Computed values

GGA-PBE run on Mn2CoP [I-4] finished: total magnetic moment per atom = 1.5 μB/atom
GFN1-xTB (tight binding) run on ordered Sn0.2Si0.8C [R3m], +2.4% isotropic strain within the (11-20) plane (remark: doubtful) finished: me* = 0.68 mₑ
HSE06@PBE run on Mg2SnZrS2O4 [I4/m] finished: calculated lowest direct band-gap energy E_dir = 3.479 eV
SevenNet-l3i5 (machine-learned potential) run on Sr2TaSnO6 [C2/m] (remark: without LO-TO splitting) finished: ω_max(Γ) = 705 cm^-1
GGA-PBE run on InAlAsSb [R3m], -1.2% biaxial strain in the (0001) plane finished: lowest zone-centre optic mode frequency (negative when imaginary) = 45.40 cm^-1
GGA-PBE run on Al3GaSb2As2 [Fmm2], -0.8% isotropic strain within the (001) plane finished: harmonic mean of the directional hole effective masses = 0.132 mₑ, elastic strain energy = 1.011 meV per atom, average in-plane stress (tensile positive) = -0.739 GPa
WC run on GdRu2 [Fd-3m] finished: D(E) averaged from about 0.2 eV below to about 0.2 eV above EF = 1.013 states/eV per atom, spin polarization near EF = 24.19 %, largest single-site spin moment (m_max) = 6.974 Bohr magnetons
PET-OMAD-S (machine-learned potential) run on Cu3BiP2Cl2 [Fmm2] (remark: without LO-TO splitting) finished: ω_max(Γ) = 426 cm^-1